First-principles data

At the r2SCAN meta-GGA level, an O atom (bonded to 2 In and 1 Ga; 2.55 Å from the defect) at an O vacancy holding one H (charge -1; as H on metal; the missing O was bonded to 3 In and 1 Zn; nearest metals Zn at 1.7 Å, In at 2.0 Å, In at 2.3 Å, In at 2.3 Å and Zn at 3.0 Å) in amorphous InGaZnO₄ (remark: such values missed their lab check; a learned potential made the glass; it may ionize in a larger cell; metals trap two of the electrons, and in HSE06 such forms are almost never as stable as charge +1) shows a quadrupole coupling C_Q of ¹⁷O of 3.90 MHz and a field-gradient asymmetry η of 0.09.